formula & system & functional & remark & result \\
\hline
MgZnO$_2$, Pmc2₁ phase, with 12.5% of Mg replaced by Ce (2.6 × 10^21 cm^-3) & neutral dopants arranged periodically in an ordered alloy, fixed undoped r2SCAN cell, without spin-orbit interaction & TASK on r2SCAN geometries & the same calculation in HSE06 missed its lab check & calculated change in the band gap (undoped host with as many electrons in jellium) -0.184 eV; rise of the absorption edge (undoped host with as many electrons in jellium) 1.350 eV; optical effective mass (undoped host with as many electrons in jellium) 0.593 m_e; unscreened plasma energy (undoped host with as many electrons in jellium) 2.48 eV \\
2H-MoTe$_2$ (space group P63/mmc) with Nb replacing 2% of the Mo atoms (2.6×10²⁰ cm⁻³) & layered bulk crystal, periodic neutral dopants, pristine r2SCAN+rVV10 cell, no SOC & TASK on r2SCAN+rVV10 geometries & the same calculation in HSE06 missed its lab check & calculated change in the band gap (undoped host with as many holes in jellium) 0.002 eV \\
Zn$_2$SnO$_4$ (P$_{4122}$) with 6.25% of the Zn sites occupied by W (1.5×10²¹ cm⁻³) & periodically repeated neutral dopants, site with 6 O neighbors and point symmetry 2, r2SCAN lattice constants of the pristine host, no SOC & HSE06 on r2SCAN geometries & this method missed its lab check & calculated change in the band gap (undoped host with as many electrons in jellium) -0.165 eV; rise of the absorption edge (undoped host with as many electrons in jellium) 1.274 eV; optical effective mass (undoped host with as many electrons in jellium) 0.440 m_e; unscreened plasma energy (undoped host with as many electrons in jellium) 2.20 eV \\
γ-polytype InSe (R3m) where Cl occupies 6.25% of the Se sites, dopant density 1.1 × 10²¹ cm⁻³ & bulk layered crystal, ordered array of neutral dopants, site bonded to 3 In in the upper half of its layer (along z), undoped r2SCAN+rVV10 lattice, no SOC & HSE06 on r2SCAN+rVV10 geometries & this method missed its lab check & calculated change in the band gap (undoped host with as many electrons in jellium) -0.038 eV \\
InSb (F-43m) at a substitutional Si doping level of 4.5×10²⁰ cm⁻³ (In-site dopant fraction x = 3.12%) & without spin-orbit coupling, r2SCAN+rVV10 cell size and shape kept as before doping, periodically spaced neutral dopants & HSE06 on r2SCAN geometries & this method missed its lab check & calculated change in the band gap (undoped host with as many electrons in jellium) -0.012 eV \\
α-Ga$_2$O$_3$ in space group R-3c with Sn on 1.56% of its Ga sites, N(Sn) = 6.5×10²⁰ cm⁻³ & periodic charge-neutral doping, pristine r2SCAN lattice constants, SOC not included & r²SCAN & the same calculation in HSE06 missed its lab check & calculated change in the band gap (undoped host with as many electrons in jellium) -0.009 eV; optical effective mass (undoped host with as many electrons in jellium) 0.373 m_e; unscreened plasma energy (undoped host with as many electrons in jellium) 1.55 eV \\
GaP (F-43m) at a substitutional Si doping level of 7.7×10²⁰ cm⁻³ (P-site dopant fraction x = 3.12%) & periodic charge-neutral doping, pristine r2SCAN lattice constants, SOC not included & r²SCAN & the same calculation in HSE06 missed its lab check & calculated change in the band gap (undoped host with as many holes in jellium) 0.024 eV; optical effective mass (undoped host with as many holes in jellium) 0.458 m_e; unscreened plasma energy (undoped host with as many holes in jellium) 1.52 eV \\
cubic BN (F-43m) with a 1.56% S fraction on the N sublattice (1.3×10²¹ cm⁻³) & periodic charge-neutral doping, pristine r2SCAN lattice constants, SOC not included & TASK on r2SCAN geometries & the same calculation in HSE06 missed its lab check & calculated change in the band gap (undoped host with as many electrons in jellium) -0.031 eV; optical effective mass (undoped host with as many electrons in jellium) 0.396 m_e; unscreened plasma energy (undoped host with as many electrons in jellium) 2.15 eV \\